tetragonal Cu₂InSn (P4/mmm) by PET-OMat-S (machine-learned potential) (remark: doubtful: it relaxed to a cell whose proportions differ from the given one's by over 8%) => volume 18 Å³/atom
trigonal CaBe₂As₂ (P-3m1) by DFT (PBE) => static dielectric constant 16
GaOCl, sheet by r2SCAN meta-GGA => computed band gap 1.8 eV
tetragonal In₂SbAs (P-4m2), biaxial ε_∥ = +3%, (001) plane by DFT (PBE) => mean in-plane stress, positive in tension 1.577 GPa
EuO (Fm-3m), +0.5% uniaxial strain along [111] by DFT (PBE) => lattice constant a 5.061 Å, density 8.607 g/cm³, mean distance to the nearest neighbour 2.530 Å, shortest distance from Eu to its first shell of neighbours 2.530 Å, longest distance from Eu to its first shell of neighbours 2.530 Å, mean transverse strain -0.125 % [experimental value: unstrained EuO (Fm-3m): a = 5.141 Å, density 8.16 g/cm³]
TiN, +1% axial strain in the [001] direction by r²SCAN+D3(BJ)-ATM => density of states at the Fermi level 0.411 states/eV per atom, mean Fermi velocity 7.332 10⁵ m/s, energy relative to the unstrained cell 1.796 meV/atom, uniaxial stress, positive in tension 5.817 GPa
orthorhombic YSc₆InN₈ (Cmmm), biaxial ε_∥ = +1.5%, (001) plane by DFT (PBE) => hole mass (harmonic mean over directions) 0.378 m_e, energy relative to the unstrained cell 6.808 meV/atom, mean in-plane stress, positive in tension 6.004 GPa
cubic In₂AuBi (F-43m), in the Li₂AuBi lattice by DFT (PBE) (remark: doubtful) => mean Fermi velocity 7.801 10⁵ m/s
cubic GeSb (F-43m) by PW91 (remark: doubtful: it includes the strain energy of another functional's geometry) => energy relative to the rocksalt structure 114.7 meV/atom
ε-FeSi (P2₁3) by HSEsol (remark: doubtful: the step to a band edge, which was taken from another method's bands, may not hold here) => computed band gap 1.4 eV [experimental value: band gap 0.06 eV (ε, B20)]
orthorhombic AlB₃N₄ (Imm2), at p = 1.5 GPa by PBEsol+D3(BJ) => volume 9 Å³/atom
MnBi₂Se₄, atomically thin sheet by RPBE => electron affinity 4.6 eV